Simulation summary

| Compound | Space group | Case | Method | Mean nearest-neighbour distance [Å] | Shortest N–X distance (X in the first shell) [Å] | Longest N–neighbour distance in the first coordination sphere [Å] |
|---|---|---|---|---|---|---|
| GaAl3N4 | I-42m | -4.5% biaxial strain in the (100) plane, other dimensions held | DFT-PBEsol | 1.843 | 1.834 | 1.896 |